Task: estimate the DFT (r2SCAN) result for the wurtzite beryllium telluride (21-30) surface (BeTe termination above BeTe, from the bulk band edges).
Answer: E_vac − E_VBM 5.3 eV

Task: estimate the hybrid DFT (HSE06) result for the Ba2CaF6 (001) surface in Immm (Ba termination above 2 F, from the bulk band edges).
Answer: E_vac − E_VBM 7.4 eV

Q: What does r2SCAN+U give for the Cs2K4Fe2O5 (11-1) surface in C2/m (Cs termination above K, from the bulk band edges)?
A: The E_vac − E_VBM is 2.1 eV.

Task: estimate the DFT (r2SCAN) result for the Li8TaNb7O24 (10-10) surface in R3 (4 O termination above Li4TaNb3O4, from the bulk band edges).
Answer: E_vac − E_VBM 8.3 eV

Q: What does DFT (r2SCAN) give for the ScIn(BO3)2 (10-14) surface in R-3 (2 O termination above ScInB2O2, from the bulk band edges)?
A: The E_vac − E_VBM is 7.6 eV.

Task: estimate the hybrid DFT (HSE06) result for the silver tetrafluoroaurate (001) surface in I4/mcm (a half-occupied layer of Au termination above 2 F, from the bulk band edges).
Answer: E_vac − E_VBM 8.6 eV

Task: estimate the r2SCAN+rVV10 result for the antimony phosphate (101) surface in P2_1/m (O termination above O and P, from the bulk band edges).
Answer: E_vac − E_VBM 7.8 eV

Q: What does DFT (r2SCAN) give for the Cu2GaAlSe2S2 (110) surface in C2 (Se termination above Ga, from the bulk band edges)?
A: The E_vac − E_VBM is 5.4 eV.